DFT results

formula  space group  method  remark  energy relative to the composition-weighted average of Sc3In2N5 and Sc3Al2N5 in their C2/m forms [meV/atom]
Sc3AlInN5  Cm  PBE  doubtful: it includes the strain energy of another functional's geometry  27.92